Simulation summary

HSE06 on r2SCAN geometries run on monoclinic HfO₂(-111), initially bare, with O replaced by 2 Br at 3.1 per nm², recoil ejection of HfBr from the surface, Hf at z_top − 2.50 Å (z_top = highest atom), HfBr kicked as one unit along the outward normal with its shared ligands, bonded to the surface via 4 Hf-O, 1 Hf-Br and 1 Br-Hf, A = 1.31 nm², T = 0 K (remark: not checked against measurements) finished: unrelaxed removal energy of neutral HfBr (all atoms fixed) = 19.34 eV